Calculated properties

At the RPBE on r2SCAN geometries level, Fe$_{\mathrm{Si}}$ in dinickel silicide (Ni$_2$Si) (Pnma) (Δμ$_i$ ≤ 0 and vacancy E$_f$ ≥ 0 as the only bounds on the rich limits, no limits from other compounds) (remark: not checked against measurements) shows a Fe impurity formation energy in the Ni-rich limit, referenced to bulk Fe of 0.02 eV and a Fe impurity formation energy in the Si-rich limit, referenced to bulk Fe of 1.56 eV. At the DFT-r2SCAN level, Re$_{\mathrm{Os}}$ in Al1 Os1 (Pm-3m) (remark: not checked against measurements) shows a solution energy of Re relative to bulk Re and bulk Os of 0.78 eV. According to RPBE on r2SCAN geometries, Cr$_{\mathrm{i}}$ in ruthenium monosilicide (RuSi) (Pm-3m) (remark: not checked against measurements; it pushes an atom of Si off its site) has a heat of solution of Cr from bulk chromium of 6.25 eV. At the RPBE on r2SCAN geometries level, Cd$_{\mathrm{W}}$ in tungsten disilicide (WSi$_2$) (I4/mmm) (remark: not checked against measurements; may not be converged with the cell's size) shows a solution energy of Cd relative to bulk Cd and bulk W of 4.67 eV. According to DFT-r2SCAN, Cd$_{\mathrm{i}}$ in molybdenum mononitride (MoN) (Pnma) (remark: not checked against measurements; the perfect host can distort, which makes this less sure; it pushes an atom of Mo off its site) has a heat of solution of Cd from bulk cadmium of 10.80 eV. According to PBEsol on r2SCAN geometries, an extra Re atom in amorphous W36Si14N50 (relaxed from the largest voids, mean over sites) (remark: not checked against measurements; a learned potential made the glass; the glass settled further at some sites) has a heat of solution relative to bulk Re of 1.08 eV. According to r2SCAN+rVV10 on r2SCAN geometries, an excess Sn atom in non-crystalline HfO$_2$ (total cell charge 0, mean over cells of the lowest-energy site) (remark: not checked against measurements; a learned potential made the glass; the glass settled further in some cells) has a heat of solution relative to bulk Sn of 2.11 eV and a solution energy relative to a free Sn atom of -1.28 eV. According to optB86b-vdW on r2SCAN geometries, Li$_{\mathrm{Mo}}$ in molybdenum monocarbide (MoC) (P-6m2) (Δμ$_i$ ≤ 0 and vacancy E$_f$ ≥ 0 as the only bounds on the rich limits, no limits from other compounds) (remark: not checked against measurements) has a Li impurity formation energy in the Mo-rich limit, referenced to bulk Li of 3.78 eV and a Li impurity formation energy in the C-rich limit, referenced to bulk Li of 3.33 eV. According to optB86b-vdW on r2SCAN geometries, Au$_{\mathrm{Ta}}$ in tantalum nitride (TaN) (P-62m) (lowest-energy inequivalent site) (remark: not checked against measurements; may not be converged with the cell's size) has a solution energy of Au relative to bulk Au and bulk Ta of 4.97 eV. At the DFT-r2SCAN level, Bi$_{\mathrm{Pt}}$ in platinum dialuminide (PtAl$_2$) (Fm-3m) (Δμ$_i$ ≤ 0 and vacancy E$_f$ ≥ 0 as the only bounds on the rich limits, no limits from other compounds) (remark: not checked against measurements) shows a Bi impurity formation energy in the Pt-rich limit, referenced to bulk Bi of 3.33 eV and a Bi impurity formation energy in the Al-rich limit, referenced to bulk Bi of 0.44 eV. According to PBEsol on r2SCAN geometries, Cr$_{\mathrm{Nb}}$ in niobium carbide (NbC) (Fm-3m) (remark: not checked against measurements; the ideal crystal is unstable in this method) has a solution energy of Cr relative to bulk Cr and bulk Nb of 2.02 eV. At the DFT-r2SCAN level, I trapped at a vacancy of Si in TiSi2 (Cmcm) (the lowest of the inequivalent Si sites, I next to 4 Ti and 8 Si, including the vacancy's formation, I taken from HI with release of H2, removed Si referred to the pure element) (remark: not checked against measurements) shows a solution energy E$_{sol}$ excluding zero-point energy of 4.31 eV and a dissolution energy including zero-point vibrational energy of 4.33 eV. According to PBEsol on r2SCAN geometries, Sb on Si's site in Ti3SiC2 (P63/mmc) (remark: not checked against measurements) has a solution energy of Sb relative to bulk Sb and bulk Si of 0.37 eV. At the DFT-r2SCAN level, Os$_{\mathrm{Nb}}$ in niobium disilicide (NbSi$_2$) (P6$_2$22) (remark: not checked against measurements) shows a solution energy of Os relative to bulk Os and bulk Nb of 1.31 eV. According to PBEsol on rescaled r2SCAN geometries, sulfur trapped by the silicon vacancy in molybdenum disilicide (MoSi$_2$) (I4/mmm) (S coordinated by 5 Mo and 9 Si, vacancy formation energy included, S referenced to S$_2$ gas and removed Si to elemental Si) (remark: not checked against measurements; vacancy energies converge slowly with the cell's size in this crystal) has a solution energy E$_{sol}$ excluding zero-point energy of 0.62 eV and a heat of solution with the ZPE correction calculated in r2SCAN of 0.66 eV. At the PBEsol on rescaled r2SCAN geometries level, bromine trapped by the aluminum vacancy in titanium aluminide (TiAl) (P4/mmm) (Br neighbouring 8 Ti and 4 Al, vacancy creation included, Br from HBr precursor giving off H$_2$, Al removed to its elemental phase) (remark: not checked against measurements; run without spin, though r2SCAN would give the crystal moments) shows a solution energy E$_{sol}$ excluding zero-point energy of 2.29 eV and a heat of solution with the ZPE correction calculated in r2SCAN of 2.28 eV.